Calculated properties

DFT (PBEsol) predicts that the (310) surface of Hf4TaN4 (I4/m) has a surface energy of 1.92 J/m2.
DFT (r2SCAN) predicts that Sm3InC (Pm-3m) has a density of 7.47 g/cm³, an energy above competing phases of -79 meV/atom and a states at Fermi level of 0.20 per eV per atom.